crystal	space group	case	functional	result	lab value
Li₂MgBr₄	Cmmm	uniaxial strain ∥ [010]: -0.8%	HSE06	calculated smallest direct gap 5.838 eV; energy relative to the unstrained cell 0.131 meV/atom; uniaxial stress, positive in tension -0.214 GPa	-
RaCaScSbO₆	F4̄3m	-	HSE06	calculated smallest direct gap 5.387 eV	-
SnGe₂SeTe₂	Cm	-	r2SCAN	calculated smallest direct gap 0.587 eV	-
CdSn₄Se₅	I4/m	under biaxial strain of -0.75% in the (001) plane	HSE06	calculated smallest direct gap 0.364 eV	-
Hg₃Cd₅S₇Se	P3m1	-	LDA	calculated smallest direct gap 0.182 eV	-
CdI2-type silicon disulfide	-	-	N12-SX	calculated smallest direct gap 3.006 eV	-
octachloronaphthalene	P2₁/c	-	DD-r2SCANH	calculated smallest direct gap 4.177 eV	-
Rb2PbCl4	C2/m	-	r2SCAN	calculated smallest direct gap 3.892 eV	-
Mg₂Pb₅S₅Se₂	Cm	-	TASK	calculated smallest direct gap 1.823 eV	-
In₂PbCl₂Br₂	C2/m	-	r2SCAN+rVV10	calculated smallest direct gap 2.032 eV	-
krypton	Fm3̄m	at p = 4 GPa	HISS	calculated smallest direct gap 9.630 eV; median energy of the optical transitions 14.59 eV	Kr (solid, Fm-3m) at ambient pressure: band gap = 11.6 eV (single crystal)
In₄SnSe₈	R3m	-	HSE12s	calculated smallest direct gap 0.580 eV	-